DFT results

* Li2ZnBr4 (space group Pnma): r2SCAN+rVV10 compression modulus 24 GPa
* lead tin telluride (Pb4SnTe5) (space group R-3m): r2SCAN+rVV10 theoretical density 7.81 g cm⁻³, energy relative to competing phases 3 meV per atom, cohesive energy (E_coh) 3.29 eV/atom